Crystal, Symmetry, Functional, Mean distance d_avg of the 6 nearest atoms from the Re site [Å]
SnPt2ReS8, "Cm, #8", rVV10, 2.432
Re4S3Se3Te2, "Pm, #6", PBE+D3(BJ), 2.538